unsupported 6-cation-layer HfO2 (001) slab cleaved from the tetragonal P42/nmc phase, orientation given for a 3.6 × 3.6 × 5.2 Å bulk cell, 1×2 slab cell, adsorbate-free; LDA on r²SCAN+rVV10 geometries (remark: not checked against measurements; it may have no barrier to the lower form; only metastable); E_surf (mean of both faces): 1.75 J/m2; energy with respect to the bulk monoclinic (P21/c) phase: 577.5 meV per cation; magnitude of the vacuum-level step across the film: 0.00 eV
Ni2Si (Pnma), (100) surface, outer planes as cut: Ni/Ni/Ni/Ni at depths of 0.0/0.6/1.1/1.7 Å, axes: 5.0 × 3.7 × 7.0 Å; r²SCAN+rVV10//rev-vdW-DF2 (remark: not checked against measurements); E_surf (at mid-range chemical potentials): 3.27 J/m2
tetragonal pentamolybdenum trisilicide (I4/mcm), (110)-oriented surface, outer planes as cut: Mo2/Si/Mo2/Si2 at depths of 0.0/0.9/1.0/2.1 Å, axes: 9.7 × 9.7 × 4.9 Å; rev-vdW-DF2 (remark: not checked against measurements); E_surf (at mid-range chemical potentials): 3.33 J/m2; E_surf (Si-poor limit): 3.31 J/m2; E_surf (Si-rich limit): 3.35 J/m2
unsupported (-201) thin film of β-phase (C2/m) Ga2O3 with a thickness of 6 cation layers, indexed on a 12.2 × 3.0 × 5.8 Å cell, 2×1 cell, with 1 × (O replaced by 2 F) on each face per 45 Å² cell; LDA on r²SCAN+rVV10 geometries (remark: not checked against measurements); E_surf (mean of both faces, relative to the crystal and free HF and H2O at 0 K): 0.47 J/m2; energy relative to the bulk β (C2/m) phase and free HF and H2O at 0 K: 108.4 meV per cation; reaction energy ΔEr of the pristine film with HF, releasing H2O, per O replaced by 2 F (negative if favourable): -1.708 eV; magnitude of the vacuum-level step across the film: 0.00 eV
cubic copper (Fm-3m), (11 -1 1)-oriented surface, unreconstructed (100) vicinal; RPBE on rescaled PBEsol geometries (remark: not checked against measurements); E_surf: 1.27 J/m2
a free-standing (112) film of 8 cation layers cut from tetragonal (P42/nmc) ZrO2, indexed on a 3.6 × 3.6 × 5.2 Å cell, at -3% biaxial strain, bare; PBEsol on r²SCAN+rVV10 geometries (remark: not checked against measurements; it may have no barrier to the lower form; only metastable); E_surf (mean of both faces, relative to the equally strained crystal): 1.51 J/m2; excess energy over the strain-free bulk monoclinic polymorph (P21/c): 537.8 meV per cation; magnitude of the vacuum-level step across the film: 0.00 eV
free-standing rock-salt (Fm-3m) MgO(100) slab with 8 cation layers, 2×2 supercell, 2 HCl adsorbed on each surface per 35 Å² cell; r²SCAN+rVV10 (remark: not checked against measurements); E_surf (mean of both faces, relative to the crystal and free HCl at 0 K): 0.42 J/m2; energy relative to the bulk rock salt (Fm-3m) phase and free HCl at 0 K: 57.3 meV per cation; binding energy per adsorbed HCl relative to the pristine film (negative for favorable binding): -0.946 eV
unsupported 8-cation-layer Hf0.5Zr0.5O2 (001) slab cleaved from the monoclinic P21/c phase, alternating Hf/Zr atomic layers, clean surfaces; one-shot HSE06 on r²SCAN+rVV10 orbitals and geometries (remark: not checked against measurements); E_surf (mean of both faces): 1.55 J/m2; energy with respect to the bulk monoclinic (P21/c) phase: 321.1 meV per cation; bulk energy of the parent phase with respect to monoclinic P21/c bulk: 0.1 meV per cation
NiSi2, (335) surface, fluorite structure, unreconstructed, terrace ending in a whole Si-Ni-Si layer, vicinal to (111), third lowest-energy edge termination in PBEsol at midway chemical potentials, whose least coordinated atom is Ni with 4 neighbours, with 1 fewer Si atom per period than the crystal and its terraces would have; DFT-PBEsol (remark: not checked against measurements); E_surf (chemical potentials midway between the pure elements' limits): 1.54 J/m2
a free-standing (100) film of 8 cation layers cut from anatase (I41/amd) TiO2, 2×1 cell, with 4 × (O replaced by NH) on each face per 72 Å² cell; one-shot HSE06 on r²SCAN+rVV10 orbitals and geometries (remark: not checked against measurements); E_surf (mean of both faces, relative to the crystal and free NH3 and H2O at 0 K): 1.48 J/m2; formation energy per NH replacing one O of the pristine slab, using NH3 and producing H2O (negative if favorable): 0.889 eV
free-standing (0001) film of 8 cation layers cut from layered hexagonal (P63/mmc) ZnO, indices defined for lattice constants 3.4, 3.4, 4.4 Å, nothing adsorbed; LDA on r²SCAN+rVV10 geometries (remark: not checked against measurements); E_surf (mean of both faces): 0.65 J/m2; ΔE vs. bulk WZ (P63mc): 226.8 meV per cation; energy of the crystal that it was cut from relative to the bulk wurtzite (P63mc) phase: 123.7 meV per cation; magnitude of the vacuum-level step across the film: 0.01 eV
free-standing (110) film of 8 cation layers cut from zinc blende (F-43m) AlN, indices defined for lattice constants 4.4, 4.4, 4.4 Å, nothing adsorbed; PBEsol on r²SCAN+rVV10 geometries (remark: not checked against measurements); E_surf (mean of both faces): 2.46 J/m2; ΔE vs. bulk WZ (P63mc): 561.2 meV per cation; energy of the crystal that it was cut from relative to the bulk wurtzite (P63mc) phase: 44.7 meV per cation; magnitude of the vacuum-level step across the film: 0.00 eV
tungsten disilicide, (4 3 -3)-oriented surface, C11b structure, unreconstructed, vicinal to (110); LDA on rescaled PBEsol geometries (remark: not checked against measurements); E_surf: 2.79 J/m2
free-standing θ-Al2O3(100) slab (C2/m) with 5 cation layers, indices defined for lattice constants 11.8, 2.9, 5.6 Å, nothing adsorbed; PBEsol on r²SCAN+rVV10 geometries (remark: not checked against measurements); E_surf (mean of both faces): 1.04 J/m2; energy relative to the bulk α (corundum, R-3c) phase: 305.9 meV per cation; energy of the crystal that it was cut from relative to the bulk α (corundum, R-3c) phase: 94.7 meV per cation; magnitude of the vacuum-level step across the film: 2.46 eV
orthorhombic Rh2Si (Pnma), (011)-oriented surface, outer planes as cut: Rh2/Rh2/Rh2/Si2 at depths of 0.0/0.4/1.3/1.4 Å, axes: 5.5 × 3.9 × 7.4 Å; rev-vdW-DF2 (remark: not checked against measurements); E_surf (at mid-range chemical potentials): 2.78 J/m2; E_surf (Si-poor limit): 2.62 J/m2; E_surf (Si-rich limit): 2.95 J/m2
cubic cobalt monosilicide (P213), (100)-oriented surface, outer planes as cut: Si/Co/Co/Si at depths of 0.0/0.1/1.3/1.4 Å; r²SCAN+rVV10//rev-vdW-DF2 (remark: not checked against measurements); E_surf: 2.86 J/m2
orthorhombic platinum silicide (Pnma), (001)-oriented surface, outer planes as cut: Si/Pt/Pt/Si at depths of 0.0/0.7/1.3/2.0 Å, axes: 5.7 × 3.6 × 6.0 Å; rev-vdW-DF2 (remark: not checked against measurements); E_surf: 1.66 J/m2
orthorhombic iridium monosilicide (Pnma), (001)-oriented surface, outer planes as cut: Si/Si/Ir/Ir at depths of 0.0/0.8/1.7/2.3 Å, axes: 5.6 × 3.3 × 6.3 Å; RPBE//rev-vdW-DF2 (remark: not checked against measurements); E_surf (at mid-range chemical potentials): 2.17 J/m2
cubic aluminum (Fm-3m), (701)-oriented surface, unreconstructed (100) vicinal; LDA on rescaled PBEsol geometries (remark: not checked against measurements); E_surf: 1.16 J/m2; vs measured: Al (Fm-3m): mean surface energy 0.98 J/m² (solid-vapor surface)
hexagonal cobalt (P63/mmc), (11-24)-oriented surface, unreconstructed (0001) vicinal; r²SCAN+rVV10 on rescaled PBEsol geometries (remark: not checked against measurements); E_surf: 2.98 J/m2; vs measured: Co (phase not stated): mean surface energy 1.95 J/m² (at melting point)
unsupported orthorhombic SnO2(100) film (α-PbO2 type, Pbcn, 10 cation layers), indices defined for lattice constants 4.7, 5.7, 5.2 Å, nothing adsorbed; LDA on r²SCAN+rVV10 geometries (remark: not checked against measurements); E_surf (mean of both faces): 1.95 J/m2; relative energy E_rel (bulk P42/mnm rutile = 0): 400.7 meV per cation; bulk energy of the corresponding polymorph with respect to rutile (P42/mnm): 36.8 meV per cation; magnitude of the vacuum-level step across the film: 0.00 eV